Simulation summary

Q: What does optB88-vdW give for Pd incorporated on the Pt sublattice (PdPt) (next to 6 Pt and 6 Rh) in Rh5Pt7 (No. 12) (substitution level 1/21)?
A: The electronic DOS in a window of about ±0.4 eV centered on the Fermi energy is 1.613 states/eV per atom.

Task: estimate the LDA result for Al incorporated on the Pt sublattice (AlPt) in PtTe (No. 166) (substitution level 1/14) (remark: doubtful: it includes the strain energy of another functional's geometry).
Answer: energy of substitution 0.26 eV

Q: What does r2SCAN+D3(BJ)-ATM give for a neutral La vacancy in LaRuNAs (P4/nmm) (32-atom cell, from the pure elements)?
A: The defect formation enthalpy ΔHf is 4.72 eV.

Q: What does LDA give for the MgZn2SSe2 (100) surface (No. 119) (4.0-Å-thick slab)?
A: The E_vac − E_CBM is 3.78 eV.

Task: estimate the r2SCAN50 result for a neutral missing O atom (VO) (site 3 of 3) in LiLa2MoO6 (No. 14) (40-atom host supercell).
Answer: computed HOMO-LUMO gap 4.520 eV, net magnetic moment of the simulation cell (spin only) 6 μB and highest spin magnetic moment among all atomic sites 1.348 μB

Task: estimate the r²SCAN result for Zr incorporated on the Nb sublattice (ZrNb) in β-niobium subcarbide (substitution level 1/18).
Answer: energy of substitution 0.14 eV

Q: What does HSE give for the barium acetylide (010) surface (No. 15) (9.4-Å-thick slab)?
A: The E_vac − E_CBM is 1.60 eV.

Q: What does r²SCAN give for the YbHg2 (11-20) surface (No. 191) (9.7-Å-thick slab)?
A: The surface energy per unit area is 0.89 J/m^2.

Task: estimate the HSEsol result for a neutral missing Ni atom (VNi) (site 4 of 4) in RhCoNi4Al6 (No. 25) (24-atom host supercell) (remark: doubtful).
Answer: net magnetic moment of the simulation cell (spin only) 3.748 μB

Q: What does HSE12s give for the (010) surface of VMoAs4 (Cm) (9.8 Å film)?
A: The electronic DOS in a window of about ±0.2 eV centered on the Fermi energy is 0.248 states/eV per atom.

Task: estimate the PET-OMAD-S (machine-learned potential) result for Nb4ZnSi (No. 124).
Answer: ΔHf -0.31 eV atom⁻¹

Task: estimate the HISS result for neutral H in an interstitial position (H_i) in La2PtPdP2 (No. 187) (24-atom host supercell).
Answer: electronic DOS in a window of about ±0.4 eV centered on the Fermi energy 0.164 states/eV per atom

Task: estimate the PET-MAD-S 1.6+D3(BJ) (machine-learned potential) result for I substituting for Te (site 2 of 2) in Zn5STe4 (Cm) (1 in 12).
Answer: energy of substitution 0.35 eV

Q: What does r²SCAN give for Ta incorporated on the Nb sublattice (TaNb) (6-fold site) in Dion–Jacobson phase CsSr2Nb3O10 (substitution level 1/6)?
A: The unit-cell edge length a is 3.942 Å, the lattice parameter c is 15.43 Å, the average bond length at the dopant site (6 nearest neighbors) is 1.964 Å and the relative change in volume per atom is 0.041 %.

Task: estimate the OFR2 result for a neutral missing As atom (VAs) (site 2 of 3) in Al6P2As3Sb (No. 25) (24 atoms per supercell, pure elements as reference) (remark: doubtful: it includes the strain energy of another functional's geometry).
Answer: defect formation enthalpy ΔHf 3.99 eV

Q: What does r²SCAN give for the V3W2Mo3 (010) surface (No. 71) (10.9-Å-thick slab)?
A: The electronic DOS in a window of about ±0.2 eV centered on the Fermi energy is 0.686 states/eV per atom.